Simulation summary

With r2SCAN+rVV10, we obtain for the band of the torsion of OH bonded to Si (one mode per cell) at the reacting site after the step O-H* + SiMe3(OMe) → O-SiMe2(OMe)* + CH4 on alpha-cristobalite SiO2 (101) surface carrying 4.9 × 10¹⁴ single silanols/cm² (1.6 nm² cell) (remark: not checked against measurements; the product may have lower forms; less sure, as it couples to atoms that were held) an IR band intensity per simulation cell (electric field along the surface normal) of 5.7 km/mol.
With GGA-PBEsol, we obtain for the band of the bend of SiH bonded to three Si (the lower in wavenumber of 2 such; one mode per cell) beside the reacting site before the step SiH3CH3(g) → SiH2CH3* + H* (at two bonded surface atoms (bare Si and bare Si)) on otherwise hydrogen-terminated Si(110) surface (1.3 nm² cell) (remark: not checked against measurements; rough, from few k-points) a total in-plane IR intensity per cell (both components added) of 70 km/mol.
Calculations on the band of the Si-H stretch of SiH3 bonded to O (the 3rd highest in wavenumber of 3 such; one mode per cell) at the reacting site after the step O-H* + SiH3(NiPr2) → O-SiH3* + HNiPr2 on amorphous InGaZnO4 with 6.9 OH per nm² (1.2 nm² cell) with GGA-PBEsol (remark: not checked against measurements; one small patch, and a learned potential made the glass; the product may have lower forms; rough, from few k-points) yield a total in-plane IR intensity per cell (both components added) of 480 km/mol.
With r2SCAN+rVV10, we obtain for the band of the rock of CH3 bonded to N (the 3rd highest in wavenumber of 3 such; 6 modes per cell) at the reacting site after the step O-H* + Hf(NMe2)4 → O-Hf(NMe2)3* + HNMe2 on β-Si3N4(0001) (OH: 6.0 nm⁻², NH: 6.0 nm⁻²) (1.5 nm² cell) (remark: not checked against measurements; the product may have lower forms) an IR band intensity per simulation cell (electric field along the surface normal) of 4.7 km/mol.
With r2SCAN+rVV10, we obtain for the band of the Mo-O stretch of O bonded to two Co and Mo (one mode per cell) at the reacting site after the step MoO2Cl2 → MoO2Cl* + Cl* on bare Co(0001) (0.8 nm² cell) (remark: not checked against measurements; the product may have lower forms) an IR band intensity per simulation cell (electric field along the surface normal) of 0.0 km/mol.
Calculations on the band of the up-and-down vibration of H bonded to three Ru (the higher in wavenumber of 2 such; 3 modes per cell) at the reacting site after the step SiH2* → SiH* + H* (earlier: SiH4 dissociates at its bond to H, then the fragment gives H to the face) on Ru(0001) (clean) (1.0 nm² cell) with r2SCAN+rVV10 (remark: not checked against measurements; one H had left the Si atom beforehand, which the equation doesn't show; the product may have lower forms) yield an IR band intensity per simulation cell (electric field along the surface normal) of 1.2 km/mol.
Calculations on the band of the bend of OH bonded to two Hf (the highest in wavenumber of 5 such; one mode per cell) at the reacting site after the step O-H* + TiCl4 → O-TiCl3* + HCl on (-111) facet of monoclinic HfO2 hydroxylated to 2.3 terminal and 2.3 bridging OH sites per nm² (1.3 nm² cell) with rev-vdW-DF2 (remark: not checked against measurements; the product may have lower forms) yield an IR band intensity per simulation cell (electric field along the surface normal) of 0.8 km/mol.
Calculations on the band of the rock of CH3 bonded to N (the lower in wavenumber of 2 such; 3 modes per cell) at the reacting site after the step SiMe3(NMe2) → SiMe3* + NMe2* on bare InAs(110) surface (1.6 nm² cell) with GGA-PBEsol (remark: not checked against measurements; the product may have lower forms; rough, from few k-points) yield a total in-plane IR intensity per cell (both components added) of 35 km/mol.
With GGA-PBEsol, we obtain for the band of the C-H stretch of CH bonded to two C and Ir (2 modes per cell) at the reacting site after the step Pt(MeCp)Me3 → Pt(MeCp)Me2* + Me* on Ir(111) (clean) (1.0 nm² cell) (remark: not checked against measurements; other bonds also changed, which the equation doesn't show; the product may have lower forms) an IR band intensity per simulation cell (electric field along the surface normal) of 0.3 km/mol.
Calculations on the band of the N-H stretch of weakly hydrogen-bonded NH bonded to three Ga (one mode per cell) at the reacting site after the step N-H* + HfCl4 → N-HfCl3* + HCl on GaN(10-10) surface with each top-layer Ga capped by one NH2 and each top-layer N by one H (1.0 nm² cell) with r2SCAN+rVV10 (remark: not checked against measurements; the product may have lower forms) yield an IR band intensity per simulation cell (electric field along the surface normal) of 30 km/mol.
With rev-vdW-DF2, we obtain for the band of the in-plane vibration of H bonded to three Mo (the higher in wavenumber of 2 such; one mode per cell) at the reacting site before the step Et* + H* → C2H6 (earlier: C2H6 dissociates at a bond to H) on bare Mo(110) (1.1 nm² cell) (remark: not checked against measurements) an IR band intensity per simulation cell (electric field along the surface normal) of 0.2 km/mol.